Calculated properties

Calculations on orthorhombic Li5Fe4Co2As6 (lithium iron cobalt arsenide) (No. 35) with r²SCAN yield a B_0 of 43 GPa.